Computed values

ordered SrIn₀.₂₅Ga₀.₇₅ (Pmm2, No. 25) by r2SCAN -> E_f -0.48 eV per atom
C₁₉H₃₁ClN₂O (P1, No. 1) by r²SCAN+rVV10 -> E_f -0.19 eV per atom
Br6 Hf1 Mn1 (P-31c, No. 163) by r²SCAN+U+rVV10 -> E_f -1.47 eV per atom
Ca3 La1 Ni2 (C2/m, No. 12) by r²SCAN+rVV10 -> E_f -0.09 eV per atom
Ca2CuO2Cl2 (I4/mmm) by r²SCAN+U -> E_f -2.37 eV per atom
Sc2SiTe (R-3m) by r2SCAN -> E_f -1.07 eV per atom
Ba2 In4 Pd1 Rh1 (Amm2, No. 38) by r2SCAN -> E_f -0.64 eV per atom
B1 La1 (Cmcm, No. 63) by r²SCAN+rVV10 -> E_f -0.36 eV per atom
Sr2V3O9 (P21/c) by r²SCAN+U -> E_f -2.85 eV per atom
URuB4 (Cmmm) by r2SCAN -> E_f -0.58 eV per atom
B2 Ba1 La1 O6 (R-3, No. 148) by r2SCAN -> E_f -2.89 eV per atom
Cr1 O8 S2 Tl1 (P-3, No. 147) by r²SCAN+U -> E_f -1.73 eV per atom
La1 O6 Se2 (P2₁/c, No. 14) by r2SCAN -> E_f -1.63 eV per atom
C₁₅H₁₅Cl₅Cu₅N₃S₃ (Cm, No. 8) by r²SCAN+rVV10 -> E_f -0.20 eV per atom
In2 S3 (R-3, No. 148) by r2SCAN -> E_f -0.72 eV per atom [experimental value: In2 S3 (I41/amd): formation enthalpy -0.7371 eV/atom (298 K)]
Ag2 Pd1 (I4/mmm, No. 139) by r2SCAN -> E_f -0.06 eV per atom
KPuO2(NO3)3 (C2/c) by r²SCAN+U -> E_f -1.23 eV per atom
Ba1 O6 Ru1 Sb1 (P312, No. 149) by r2SCAN -> E_f -1.84 eV per atom
ZrTi4Cu (P4/mmm) by r2SCAN -> E_f 0.00 eV per atom
Bi2 Mn1 O8 Rh1 (Cmmm, No. 65) by r2SCAN -> E_f -1.15 eV per atom
ordered Ag₂Te₀.₅S₀.₅ (C2/c, No. 15) by r2SCAN -> E_f -0.06 eV per atom
Mg1 Ni2 O4 (Pbcm, No. 57) by r²SCAN+U -> E_f -1.53 eV per atom
Mg3 Pd12 W1 (P4/mmm, No. 123) by r2SCAN -> E_f -0.37 eV per atom
CaScSi3O8(OH) (P-1) by r2SCAN -> E_f -3.07 eV per atom
Cr1 Si1 Ti1 (P4/nmm, No. 129) by r2SCAN -> E_f -0.53 eV per atom
Ba1 Ga2 Sn6 (P4/mmm, No. 123) by r2SCAN -> E_f -0.09 eV per atom
Al1 Mg5 Pd1 (P4/mmm, No. 123) by r2SCAN -> E_f -0.22 eV per atom
Hf4InSnB2 (P-6m2) by r2SCAN -> E_f -0.57 eV per atom
Rh2 Sn3 Ti3 (P-62m, No. 189) by r2SCAN -> E_f -0.54 eV per atom
F2 H2 Sn1 (P2₁, No. 4) by r²SCAN+rVV10 -> E_f -1.45 eV per atom
C1 La5 Pb3 (P6₃/mcm, No. 193) by r2SCAN -> E_f -0.70 eV per atom
K1 O12 Ti2 V3 (R-3c, No. 167) by r2SCAN -> E_f -2.81 eV per atom